1. BaSiO3 [P2_12_12_1], at 3 gigapascals: rigid-ion Morse (force field) mean atomic volume 15.3 Å^3/atom
2. HfTiCu3 [P4mm]: PET-OMat-S (machine-learned potential) mean atomic volume 14.8 Å^3/atom